DFT results

compound; symmetry; system; theory; remark; surface energy σ [J m⁻²]
ZrNbN; P4/nmm; (100) surface, 9.9 Å film; DFT-HSE06; doubtful: it includes the strain energy of another functional's geometry; 2.38
MgTe; P42/mnm; (100) surface, 3.9 Å film; DFT-r2SCAN; -; 0.26